The (001) surface of LaIr4Ge6 [I-42m] (4.5 Å film) was studied in optB88-vdW (remark: doubtful: it includes the strain energy of another functional's geometry), where its surface energy equals 1.26 J/m2. Within r²SCAN, the (110) surface plane of VMn2As [No. 225] (4.0-Å-thick slab) (remark: doubtful) is found to have a surface energy of 0.92 J/m2. The (110) surface plane of BaCaZn [No. 123] (8.2-Å-thick slab) was studied in DFT-LDA, where its surface energy equals 0.76 J/m2. The (100) surface plane of W2CoPt [No. 139] (7.5-Å-thick slab) was studied in r²SCAN, where its surface energy equals 3.20 J/m2.